Compound  Space group  Case  Theory  Remark  Result
Ni4Se  I-42m  on the lattice of Pd4Se  r2SCAN  doubtful: a control may not isolate what it is meant to, or may not be quite as described  density of states N(E) averaged over approximately E_F ± 0.4 eV 1.253 states/eV per atom
MgHfZrAg  P4mm  -  optB88-vdW  -  density of states N(E) averaged over approximately E_F ± 0.2 eV 0.520 states/eV per atom; mean carrier speed at the Fermi energy 4.211 10⁵ m/s
Cu2CdSnSe4  Pmm2  +4.5% shear deformation between [001] and [010]  revTPSS  -  density of states N(E) averaged over approximately E_F ± 0.2 eV 0.083 states/eV per atom
Tl2Te  P-3m1  -  HSE06  -  unit-cell parameter c 5.634 angstrom; volumetric mass density 7.879 g/cc; avg. NN distance r_NN 3.243 angstrom; d_min(Tl–first shell) 3.243 angstrom; maximum distance from Tl to its first-shell neighbors 3.600 angstrom